First-principles data

RPBE on rescaled r²SCAN geometries predicts that F trapped at a vacancy of Si in cubic CoSi2 (space group Fm-3m) (F with 1 Si and 2 Co neighbors, incl. Si vacancy formation, μ_F from HF with H2 as product, μ_Si from pure Si) (remark: not checked against measurements) has a solution energy without ZPE correction of 3.32 eV and an energy of dissolution (r2SCAN ZPVE included) of 3.27 eV.

r²SCAN-D4/SMD//B3LYP-D4 with 12 explicit outer waters gives the binding of C7H3NO4²⁻ to [Ce(H2O)8]³⁺ in water to give [Ce(C7H3NO4)(H2O)6]⁺ and 2 H2O (ligand, in any protonation state: dipicolinate) (remark: the same calculation in ωB97M-V/SMD missed its lab check; the method's mean absolute error on like measurements is 2.9 log units; a structure keeps a stray imaginary mode; Ce's f orbital was held fixed, which can move it by several kJ/mol) a log K for binding at 25 °C of 14.9.

DFT (r2SCAN) predicts that a defect pair of antisite silicon on the hafnium sublattice and an oxygen vacancy defect in zircon-type HfO4Si (ground-state structure at each charge state q) (remark: not checked against measurements) has an algebraically smallest eigenvalue of P_ij, the elastic dipole tensor, in the 0 charge state (positive if the crystal expands) of -22.5 eV, an intermediate eigenvalue of the elastic dipole tensor in charge state 0 (positive for lattice expansion) of -10.8 eV and a largest principal value of the elastic dipole tensor in charge state 0 (positive for lattice expansion) of 0.4 eV.

r²SCAN+rVV10 predicts that the etch step HCl(g) → Cl (on 1 Zr) + H (on 1 O) (HCl splitting its H-Cl bond, starting over Zr and O) on hydroxylated monoclinic ZrO2(-111), with 2.3 terminal OH, 2.3 bridging OH and 2.3 H2O per nm² (1.33 nm² cell) (remark: not checked against measurements) has an adsorption energy ΔE_ads of the unreacted species (more negative = more strongly bound) of -0.41 eV, a reaction energy from separated reactants to product of -1.56 eV and an energy of the same dissociation relative to the separated reactants, product in its lowest-energy structure found even if bonded otherwise than in the equation of -1.63 eV.

HSE06 on r²SCAN geometries gives an O atom (bonded to 2 In and 1 Zn; 2.66 Å from the defect) at interstitial H (charge -1; as H on metal; nearest metals Ga at 1.6 Å, Ga at 1.9 Å, Zn at 3.1 Å, In at 3.1 Å and Ga at 3.4 Å) in amorphous In-Ga-Zn oxide (In:Ga:Zn = 2:1:2) (remark: such values missed their lab check; a learned potential made the glass; usually not the lowest form at this charge; includes a lasting rearrangement of the glass) a NQCC C_Q for ¹⁷O of 2.55 MHz.

HSE06 on r²SCAN geometries gives an O atom (of a hydroxyl; neighbours In at 2.23 Å (which has 5 O), In at 2.25 Å (5 O), In at 2.29 Å (6 O); H at 0.993 Å; 0.99 Å from the defect) at interstitial H (charge +1; as a hydroxyl; nearest metals Zn at 2.3 Å, In at 2.6 Å, In at 2.7 Å, In at 2.8 Å and In at 3.0 Å) in amorphous In-Zn-O with In:Zn = 2:1 (remark: such values missed their lab check; a learned potential made the glass) a NQCC C_Q for ¹⁷O of -4.82 MHz and an asymmetry parameter η of the electric field gradient tensor of 0.28.

DFT (r2SCAN) gives a defect pair of boron at the magnesium position and sodium at the magnesium position in MgO (charge -1, Cs symmetry, atom: the defect's B, with 3 O, 2 Mg and 1 Na as neighbours) a largest wavenumber from the one-atom partial Hessian (rest of the lattice frozen) of 685 cm^-1, a second-highest vibrational wavenumber from the single-atom partial Hessian (all other atoms frozen) of 677 cm^-1 and a lowest vibrational wavenumber from the single-atom partial Hessian (all other atoms frozen) of 586 cm^-1.

hybrid DFT (HSE06) predicts that a defect pair of aluminum at the zinc position and lithium at the zinc position in OZn (ground-state structure at each charge state q) (remark: not checked against measurements) has a ΔE_f (q = 0) at a hydrostatic volume change ΔV/V_0 = -1.5% of -98 meV, a ΔE_f (q = 0) at a hydrostatic volume change ΔV/V_0 = +1.5% of 87 meV, a change in defect formation energy at -2% biaxial strain in the (001) plane for charge state 0 of -146 meV, a change in defect formation energy at +2% biaxial strain in the (001) plane for charge state 0 of 129 meV, a change in defect formation energy at -1% strain under uniaxial stress along [100] for charge state 0, most favorable orientation of -20 meV and a change in defect formation energy at +1% strain under uniaxial stress along [100] for charge state 0, most favorable orientation of 18 meV.

DFT (r2SCAN) predicts that strontium at the titanium position in tetragonal O3PbTi (space group P4mm) has an unpaired-spin count for q = -1 of 1 and an unpaired-spin count for q = -2 of 0.0.

HSE06 on r²SCAN geometries gives an O atom (of a hydroxyl; neighbours Ga at 1.97 Å (which has 4 O), In at 2.21 Å (6 O), In at 2.42 Å (6 O); H at 0.995 Å; 1.0 Å from the defect) at interstitial H (charge +1; as a hydroxyl; nearest metals Ga at 2.3 Å, In at 2.6 Å, In at 2.6 Å, Ga at 2.7 Å and Ga at 2.7 Å) in amorphous In-Ga-O with In:Ga = 1:2 (remark: such values missed their lab check; a learned potential made the glass) a NQCC C_Q for ¹⁷O of -3.70 MHz and an asymmetry parameter η of the electric field gradient tensor of 0.61.

DFT (r2SCAN) predicts that a defect pair of a calcium vacancy defect and a fluorine self-interstitial in cubic CaF2 (space group Fm-3m) (ground-state structure at each charge state q) (remark: not checked against measurements) has a relaxation volume in charge state 0 of 10.2 Å3.

r²SCAN molecular dynamics gives one impact of a neutral 25 eV Ar atom on SiO2 α-cristobalite (101) surface with 4.9 Si–H/nm² (normal incidence, impact parameters 0.66 Å to H (0.8 Å above the surface) and 1.16 Å to Si (0.5 Å below), slab at 0 K, depth measured from the topmost host atom, positive inward) (remark: the total energy wasn't well conserved; one trajectory, not a mean) an E_kin of the projectile at 1.2 fs of 25.00 eV, an E_kin of the projectile at 7.1 fs of 24.85 eV, an E_kin of the projectile at 13 fs of 23.94 eV, an E_kin of the projectile at 19 fs of 20.56 eV, an E_kin of the projectile at 26.1 fs of 16.34 eV and an E_kin of the projectile at 33.5 fs of 13.50 eV.